compound & symmetry & case & method & vacuum work function [eV] \\
\hline
PdNi3B2 & Fmm2 & (110) surface, 3.7 Å film & SCAN+rVV10 & 4.83 \\
HfZrNbS6 & P312 & sheet, 1 layer & r2SCAN+D3(BJ) & 5.46 \\
Sn$_2$Te$_2$Se & - & bromine replacing selenium in a sheet, site fraction 1/7 & MS1 & 4.85 \\
CaBe2Ge2-type Ir$_{2}$Si$_{2}$Tb(100) slab & - & 6.1 Å thick layer & optPBE-vdW & 4.34 \\
sodium nickel oxide & Pmmn, No. 59 & (010) surface, 4.5-Å-thick slab & DFT-PBEsol & 3.98 \\
GaZnNi$_4$Hf$_2$ & P$\bar{3}$m1, No. 164 & (11$\bar{2}$0) surface, 10.1-Å-thick slab & vdW-DF3-opt2 & 4.65 \\
Ni$_2$Pt$_2$Fe & R3m, No. 160 & (11$\bar{2}$0) surface, 5.3-Å-thick slab & r2SCAN+rVV10 & 4.76 \\
Co5Ni & P-62m & (10-10) surface, 14.8 Å film & DFT-PBEsol & 4.51 \\